First-principles data

r2SCAN gives tetragonal Hf2Ag [I4/mmm, #139] a product of λ and the phonons' mean square energy in r2SCAN of 31 meV² and a logarithmic mean energy of the phonons that couple in r2SCAN of 10.2 meV.